DFT results

* reaction Hf(NH2)CpCl3* + H* → Hf(NH2)CpCl2* + HCl* on Hf/N-terminated HfN(100): rev-vdW-DF2 (remark: a reactant or product has no intact minimum) Hf–Cl distance in the transition state, breaking bond 2.58 Å, Cl···H distance in the TS geometry (bond making) 1.83 Å, imaginary frequency of the transition state (magnitude, rigid slab) 542 cm-1, net Bader charge of the adsorbate at the transition state -1.05 e, ZPE(TS) − ZPE(reactant state) -0.12 eV